DFT results

formula & space group & system & method & result \\
\hline
magnesium yttrium oxide MgY₂O₄ & I4/mmm, No. 139 & at 4 GPa & PET-OMat-S (machine-learned potential) & volume per atom 11.9 Å3/atom \\
L12 AuCu₃ & Pm-3m, No. 221 & - & DFT (r2SCAN) & N(E) within ~0.2 eV of EF 0.288 states/eV per atom; avg. Fermi velocity vF 9.079 10⁵ m/s \\
LuGaSn & Imma & at 4.5 GPa & DFT (r2SCAN) & N(E) within ~0.2 eV of EF 0.395 states/eV per atom \\
tantalum tungsten carbide Ta₃WC₄ & C2/m, No. 12 & +3% isotropic strain within the (001) plane & DFT (PBEsol) & N(E) within ~0.2 eV of EF 0.387 states/eV per atom \\
MoAg & R-3m & on the lattice of MoCu & DFT (PBE) & N(E) within ~0.2 eV of EF 0.651 states/eV per atom; avg. Fermi velocity vF 6.702 10⁵ m/s \\
Ta₂Pt₃SSe₉ & P3m1, No. 156 & - & PBE+D3(BJ) & crystal density 9.026 g cm⁻³; mean nearest-neighbour distance 2.536 Å; unit cell dimension a 3.631 Å; cell parameter along the c axis 27.23 Å; mean bond length between the Ta site and its 6 nearest neighbours 2.603 Å \\
Fe6GaSn & P4/mmm & - & DFT (r2SCAN) & computed band gap 0.00 eV \\
demicheleite-(Br) (BiSBr) & Pnma & -4.5% biaxial strain in the (100) plane & PBE+D3(BJ) & lowest zone-centre optic mode frequency (negative when imaginary) 28.94 cm⁻¹; average high-frequency dielectric constant 9.286; n∞ (orientational average) 3.047 \\